Computed values

formula, space group, system, functional, remark, ionization potential (IP) [eV]
Al2NP, No. 156, "(11-20)-oriented surface, t_film = 6.9 Å", LDA, -, 5.43
WSSe, -, "neutral W vacancy in a sheet, 36-atom cell", r2SCAN, doubtful, 5.06
ordered Hf0.5Zr0.5O2, No. 119, "(100)-oriented surface, t_film = 6.0 Å", PBE, -, 6.45
HgZnSSe, No. 160, "(11-20)-oriented surface, t_film = 16.3 Å", PBEsol, -, 5.61
CuBiOTe, No. 129, "(100)-oriented surface, t_film = 8.0 Å", PBEsol, -, 3.81
ilmenite-type magnesium metastannate, No. 148, "(0001)-oriented surface, t_film = 18.8 Å", LDA, -, 6.20
ordered InAs0.75Sb0.25, No. 156, "(11-20)-oriented surface, t_film = 11.1 Å", r2SCAN, -, 5.04
Hf3S4Se2, -, atomically thin sheet, WC, doubtful, 5.89